Calculated properties

| Compound | Space group | Case | Method | Remark | Result |
|---|---|---|---|---|---|
| TiNi6In | P4/mmm | - | PET-OMat-S (machine-learned potential) | - | min. optical phonon freq. at Γ (imag. as negative) 114.7 cm⁻¹ |
| 2H-gold | - | -0.5% [11-20] uniaxial strain | EAM (force field) | - | min. optical phonon freq. at Γ (imag. as negative) 49.33 cm⁻¹ |
| Nb4AsP3 | Pmm2 | - | DFT (PBEsol) | - | min. optical phonon freq. at Γ (imag. as negative) 87.76 cm⁻¹ |
| ZnSnSbBi | R3m | - | PET-OMat-S (machine-learned potential) | metallic, and in good metals electrons carry most of the heat; the lattice part leaves out scattering by electrons, so may be too high | min. optical phonon freq. at Γ (imag. as negative) 24.43 cm⁻¹; isotropic average of the lattice thermal conductivity tensor at room temperature 4.370 W/(m·K); lattice thermal conductivity κ⊥ (normal to c) at room temperature 4.835 W/(m·K); κph ∥ c at room temperature 3.440 W/(m·K); isotopically pure lattice thermal conductivity κ_pure at room temperature, averaged over x, y and z 4.407 W/(m·K) |
| InBiO4 | Cmmm | (001) plane strained biaxially by +1.5% | vdW-DF3-opt1 | - | min. optical phonon freq. at Γ (imag. as negative) 50.18 cm⁻¹ |
| Mo4SnPN2 | P-6m2 | - | DFT (PBEsol) | - | min. optical phonon freq. at Γ (imag. as negative) 76.52 cm⁻¹ |
| magnesium orthogermanate (Mg2GeO4) | Fd-3m | - | HISS | - | min. optical phonon freq. at Γ (imag. as negative) 218.1 cm⁻¹ |
| ZnMg2 | I4/mcm | - | HSE06 hybrid DFT | - | min. optical phonon freq. at Γ (imag. as negative) 108.0 cm⁻¹ |
| LaNbSe4 | C2/c | - | DFT (PBEsol) | - | min. optical phonon freq. at Γ (imag. as negative) 40.82 cm⁻¹ |
| Rb2TaSBr5 | I4mm | - | PET-OMAD-S (machine-learned potential) | - | min. optical phonon freq. at Γ (imag. as negative) 14.05 cm⁻¹ |
| CeNiAs | P6_3/mmc | - | SevenNet-0 (machine-learned potential) | - | min. optical phonon freq. at Γ (imag. as negative) 16.00 cm⁻¹ |
| B2PSb | R3m | - | r2SCAN meta-GGA | - | min. optical phonon freq. at Γ (imag. as negative) 156.2 cm⁻¹; isotropic average of the lattice thermal conductivity tensor at room temperature 146.5 W/(m·K); κph ∥ c at room temperature 119.9 W/(m·K); isotopically pure lattice thermal conductivity κ_pure at room temperature, averaged over x, y and z 177.6 W/(m·K) |
| ScGe2SbTe5 | Cm | - | PET-OMat-S (machine-learned potential) | - | min. optical phonon freq. at Γ (imag. as negative) -45.21 cm⁻¹ |
| ScAuO2 | P63/mmc | -1% biaxial strain in the (0001) plane | DFT (PBEsol) | - | min. optical phonon freq. at Γ (imag. as negative) 47.09 cm⁻¹; isotropic average of the lattice thermal conductivity tensor at room temperature 11.79 W/(m·K); lattice thermal conductivity κ⊥ (normal to c) at room temperature 10.72 W/(m·K); κph ∥ c at room temperature 13.92 W/(m·K); isotopically pure lattice thermal conductivity κ_pure at room temperature, averaged over x, y and z 11.79 W/(m·K) |
| ScCoIr2B2 | Cccm | +1% biaxial strain in the (010) plane | PET-OMat-S (machine-learned potential) | - | min. optical phonon freq. at Γ (imag. as negative) 33.23 cm⁻¹ |
| Sr6SnPbNF | F-43m | constrained to the Ca6SnPbNF lattice | r2SCAN meta-GGA | - | min. optical phonon freq. at Γ (imag. as negative) 34.97 cm⁻¹ |
| V3Zn6Al2Ga | C2/m | (001) plane strained biaxially by -0.75% | PET-OMat-S (machine-learned potential) | - | min. optical phonon freq. at Γ (imag. as negative) 113.3 cm⁻¹ |
| AgCuAl2 | I-4m2 | - | PET-OMat-S (machine-learned potential) | - | min. optical phonon freq. at Γ (imag. as negative) 106.0 cm⁻¹ |
| NiAs-type aluminium phosphide | - | - | HSE12s | - | min. optical phonon freq. at Γ (imag. as negative) 182.9 cm⁻¹ |
| Zr2NbTiSi4 | Pm | - | MACE-MPA-0 (machine-learned potential) | - | min. optical phonon freq. at Γ (imag. as negative) 126.0 cm⁻¹ |
| HfCoCuSi2 | I-4m2 | - | DFT (PBEsol) | - | min. optical phonon freq. at Γ (imag. as negative) 126.7 cm⁻¹ |
| SrCaN4 | C2 | +2% [010] uniaxial strain, lateral dimensions fixed | MACE-MPA-0 (machine-learned potential) | - | min. optical phonon freq. at Γ (imag. as negative) 61.79 cm⁻¹ |
| L1₁-ordered PtCu | - | - | MEAM (force field) | - | min. optical phonon freq. at Γ (imag. as negative) 96.96 cm⁻¹ |
| HfRh | Cmcm | - | PET-OMat-S (machine-learned potential) | - | min. optical phonon freq. at Γ (imag. as negative) 50.96 cm⁻¹ |
| palladium ditelluride (PdTe2) | P-3m1 | -0.75% [0001] uniaxial strain | DFT (PBEsol) | - | min. optical phonon freq. at Γ (imag. as negative) 80.59 cm⁻¹ |
| BaHgGa2Al | I-4m2 | constrained to the BaZnGa2Al lattice | DFT (PBEsol) | - | min. optical phonon freq. at Γ (imag. as negative) 58.12 cm⁻¹ |
| aluminum oxide (Al2O3) | P6_3/mmc | - | r2SCAN meta-GGA | - | min. optical phonon freq. at Γ (imag. as negative) 159.1 cm⁻¹ |
| In6PAs3Sb2 | P3m1 | - | PET-OMat-S (machine-learned potential) | metallic, and in good metals electrons carry most of the heat; the lattice part leaves out scattering by electrons, so may be too high | min. optical phonon freq. at Γ (imag. as negative) 19.53 cm⁻¹; isotropic average of the lattice thermal conductivity tensor at room temperature 6.475 W/(m·K); lattice thermal conductivity κ⊥ (normal to c) at room temperature 7.067 W/(m·K); κph ∥ c at room temperature 5.290 W/(m·K); isotopically pure lattice thermal conductivity κ_pure at room temperature, averaged over x, y and z 6.493 W/(m·K) |
| TaC2 | P6/mmm | - | PET-MAD-S 1.6 (machine-learned potential) | doubtful: it relaxed to a cell whose proportions differ from the given one's by over 8% | min. optical phonon freq. at Γ (imag. as negative) -540.8 cm⁻¹ |
| Sc2TiZnC | P4/mmm | - | DFT (PBEsol) | - | min. optical phonon freq. at Γ (imag. as negative) 115.7 cm⁻¹ |
| Sr4AsI5 | C2/m | - | HSE06 hybrid DFT | - | min. optical phonon freq. at Γ (imag. as negative) 27.51 cm⁻¹ |
| SnGe6C | P3m1 | +2.25% [0001] uniaxial strain, lateral dimensions fixed | r2SCAN meta-GGA | - | min. optical phonon freq. at Γ (imag. as negative) 46.61 cm⁻¹ |